First-principles data

* reaction Ru(MeCp)2(g) + CH3CH(CH3)OH(g) → Ru(s) + CH3C(CH3)O(g) + 4 CH3CCH(g): optB88-vdW//rev-vdW-DF2 (remark: this method missed its lab check, putting depositions too far uphill) reaction energy (electronic) 6.89 eV, thermodynamic driving force as ΔG of reaction at 200 °C, each gas at 1 bar 3.62 eV, thermodynamic driving force as ΔG of reaction at 300 °C, each gas at 1 bar 3.01 eV, thermodynamic driving force as ΔG of reaction at 400 °C, each gas at 1 bar 2.41 eV